h-BN, +3% uniaxial deformation along [1-100], cell otherwise fixed by DFT (LDA) → strain energy 21.32 meV/atom, stress along the uniaxial loading direction (positive for tension) 25.30 GPa